Computed values

TiN(111), with a full layer of NH in the places of the next N, surface N atom (bonded to 3 Ti, and to Ga of the adsorbate; level with the adsorbate-free surface's top heavy atom) beside the adsorbed product of the step N-H* + GaMe3 → N-GaMe2* + CH4, coverage 1.08 per nm² by r²SCAN+rVV10 (remark: an idealized termination; the product may have lower forms) => smallest bonded N–Ti distance 1.95 Å, N-Ti bond length (max) 2.04 Å, bond length between surface N and adsorbate Ga 1.95 Å